With a hydrogen-like model (on r2SCAN's band mass), we obtain for a N interstitial in enargite-type Cu₃PSe₄ (remark: a hydrogen-like estimate) an acceptor energy level EA measured from the top of the valence band of 0.04 eV and a deepest defect level measured from the nearest band edge of 0.04 eV.
Calculations on a substitutional Ba impurity at the Sc site in orthorhombic Sc₂Se₃ (space group #70) with a hydrogen-like model (on r2SCAN's band mass) (remark: a hydrogen-like estimate) yield an acceptor energy level EA measured from the top of the valence band of 0.01 eV and a deepest defect level measured from the nearest band edge of 0.01 eV.
Calculations on a substitutional Mg impurity at the Al site in tetragonal Al₄C₂SSe (space group #82) with r2SCAN, against HSE06's band edges yield an acceptor energy level EA measured from the top of the valence band of 1.04 eV, a deepest defect level measured from the nearest band edge of 1.04 eV, a defect luminescence band maximum of 0.95 eV and a classical capture barrier of 0.78 eV.
Calculations on La on Zr's site in ZrSnO4 (space group Cmmm) with r2SCAN, against HSE06's band edges yield an acceptor energy level EA measured from the top of the valence band of 0.68 eV and a deepest defect level measured from the nearest band edge of 0.68 eV.
Calculations on Mn on Ga's site in Ga4As3P (space group P-43m) with r2SCAN, against HSE06's band edges yield an acceptor energy level EA measured from the top of the valence band of 0.18 eV and a deepest defect level measured from the nearest band edge of 0.18 eV.
Calculations on a F interstitial in zincblende AsIn with a hydrogen-like model (on r2SCAN+rVV10's band mass) (remark: a hydrogen-like estimate) yield an acceptor energy level EA measured from the top of the valence band of 0.02 eV and a deepest defect level measured from the nearest band edge of 0.02 eV.
Calculations on a substitutional Co impurity at the Ga site in cubic Ga₇InSb₈ (space group #216) with r2SCAN+rVV10, against HSE06's band edges yield an acceptor energy level EA measured from the top of the valence band of 0.11 eV and a deepest defect level measured from the nearest band edge of 0.11 eV.
With r2SCAN, against HSE06's band edges, we obtain for a substitutional Zr impurity at the Ge site in pyrite-type GeN₂ an acceptor energy level EA measured from the top of the valence band of 3.12 eV and a deepest defect level measured from the nearest band edge of 0.74 eV.
With a hydrogen-like model (on r2SCAN's band mass), we obtain for a substitutional In impurity at the Si site in monoclinic Ag₂CdS₃SiTe (space group #8) (remark: a hydrogen-like estimate) an acceptor energy level EA measured from the top of the valence band of 0.11 eV and a deepest defect level measured from the nearest band edge of 0.11 eV.
With a hydrogen-like model (on r2SCAN+rVV10's band mass), we obtain for Sr on In's site in InGa2As3 (space group Cc) (remark: a hydrogen-like estimate) an acceptor energy level EA measured from the top of the valence band of 0.02 eV and a deepest defect level measured from the nearest band edge of 0.02 eV.
With r2SCAN+rVV10, against HSE06's band edges, we obtain for a substitutional Cu impurity at the Cd site in cubic Cd₃HgS₄ (space group #215) an acceptor energy level EA measured from the top of the valence band of 0.84 eV, a deepest defect level measured from the nearest band edge of 0.83 eV, a defect luminescence band maximum of 0.62 eV and a classical capture barrier of 0.45 eV.
Calculations on a substitutional Ag impurity at the Cd site in trigonal CdMg₄Te₅ (space group #156) with r2SCAN+rVV10, against HSE06's band edges yield an acceptor energy level EA measured from the top of the valence band of 0.91 eV and a deepest defect level measured from the nearest band edge of 0.91 eV.